the (22-41) twin boundary of MoP with the WC structure was studied in r²SCAN + Landauer transport (remark: this method missed its lab check on pure metals' clean boundaries), where its specific resistance equals 3.59 fΩ m², its mean electron reflection probability equals 68.8 % and its Landauer conductance per area equals 0.1917 ×10¹⁵ S/m².
Within PBEsol + Landauer transport, the Σ5 (210)[001] symmetric tilt grain boundary in C11b MoSi2 (remark: the same calculation in r2SCAN missed its lab check on pure metals' clean boundaries; sensitive to the cell, as the crystal has few channels) is found to have a specific resistance of 6.61 fΩ m², a mean electron reflection probability of 44.4 % and a Landauer conductance per area of 0.06725 ×10¹⁵ S/m².
the Σ3 (110)/(114)[1-10] asymmetric tilt grain boundary in bcc W was studied in r²SCAN + Landauer transport (remark: this method missed its lab check), where its specific resistance equals 1.61 fΩ m², its mean electron reflection probability (incident from the (110) grain) equals 55.6 %, its mean electron reflection probability (incident from the (114) grain) equals 59.2 % and its Landauer conductance per area equals 0.3555 ×10¹⁵ S/m².
Within LAK + Landauer transport, the Σ13 (111) twist grain boundary in fcc Al (remark: the same calculation in r2SCAN missed its lab check) is found to have a specific resistance of 0.314 fΩ m², a mean electron reflection probability of 30.1 % and a Landauer conductance per area of 0.9581 ×10¹⁵ S/m².